Calculations on octafluorocyclobutane adsorbed on amorphous SiO2 with 4.1 Si-CH3 per nm² (adsorbed as the whole molecule, 0.69 per square nanometre) with rev-vdW-DF2//r2SCAN+rVV10 (remark: not checked against measurements; one small patch, and a learned potential made the glass) yield an adsorption energy (negative if bound) of -0.28 eV.